DFT results

1. rhombohedral InGaPAs (space group R3m): MACE-MPA-0 (machine-learned potential) V/N 25.2 Å³ per atom
2. Ge5Si3 (space group P3m1), neutral Ge vacancy (site 3 of 5), 32-atom cell: PBEsol mean radial shift ⟨Δr⟩ of the defect's first neighbours (negative if inward) -0.303 Å, maximum displacement of a host atom from its unrelaxed position 0.379 Å
3. Sn5S2Se3 (space group C2/m), Sb substituting for S, 1 in 6: r2SCAN+rVV10 (remark: doubtful: it includes the strain energy of another functional's geometry) energy of substitution 1.40 eV
4. C49-TiSi2 (001), 3.6 Å slab: PBE average nearest-neighbor distance ⟨dNN⟩ 2.452 Å, geometric slab thickness excluding atomic radii 2.020 Å, smallest interatomic separation 2.365 Å
5. tetragonal BSbO4 (110) (space group I41/amd), 6.7 Å slab: LDA (remark: doubtful: it includes the strain energy of another functional's geometry) surface energy γ 1.60 J/m^2
6. fcc Pd (111), 13.4 Å slab: MEAM (force field) surface energy γ 1.43 J/m^2 [experiment: Pd (fcc, Fm-3m): mean surface energy 2.1 J/m²]
7. orthorhombic CoNiGeSi (010) (space group Pmc21), 5.9 Å slab: r2SCAN workfunction 4.30 eV
8. HfTiV2O8 (space group Pm): PBEsol mean density of states in a window of roughly ±0.4 eV centred on EF 0.223 states/eV per atom, spin polarisation near the Fermi level 74.00 %, maximum atom-resolved spin moment 1.011 μB
9. rutile CrO2 (space group P42/mnm), (001) surface, 5.8 Å film: WC EA 5.70 eV
10. laitakarite (Bi4Se3) (space group R-3m), +0.8% biaxial strain in the (0001) plane: r2SCAN+D4 calculated HOMO-LUMO gap 0.000 eV
11. tetragonal ordered HgSe0.8Te0.2 (space group I-4m2): MACE-MPA-0 (machine-learned potential) formation energy per atom -0.21 eV/atom
12. trigonal PtNiAl3 (11-20) (space group P3m1), 4.1 Å slab: LDA workfunction 4.94 eV